Calculated properties

Crystal, Space group, Functional, Result
Ca4N2Te, Cmcm, DFT (r2SCAN), mean Bader charge (Ca) 1.40 e; mean Bader charge (N) -2.04 e; mean Bader charge (Te) -1.52 e
CrAlSc2S6, R3, DFT (r2SCAN), mean Bader charge (Sc) 1.89 e; mean Bader charge (Al) 2.35 e; mean Bader charge (Cr) 1.43 e; mean Bader charge (S) -1.26 e
C15H20O3, P21, r2SCAN+rVV10, mean Bader charge (C) 0.19 e; mean Bader charge (H) 0.03 e; mean Bader charge (O) -1.19 e
Al14W, P42/mnm, DFT (r2SCAN), mean Bader charge (W) -4.27 e; mean Bader charge (Al) 0.31 e
MgBaSi2, Pnma, DFT (r2SCAN), mean Bader charge (Ba) 1.18 e; mean Bader charge (Mg) 1.49 e; mean Bader charge (Si) -1.33 e
La5SrSe6, C2/m, r2SCAN+rVV10, mean Bader charge (Sr) 1.41 e; mean Bader charge (La) 1.56 e; mean Bader charge (Se) -1.53 e
Bi2CaSe4, Cmcm, r2SCAN+rVV10, mean Bader charge (Ca) 1.53 e; mean Bader charge (Bi) 1.19 e; mean Bader charge (Se) -0.98 e
Al4IrGe, I41/amd, DFT (r2SCAN), mean Bader charge (Ir) -4.96 e; mean Bader charge (Al) 1.87 e; mean Bader charge (Ge) -2.54 e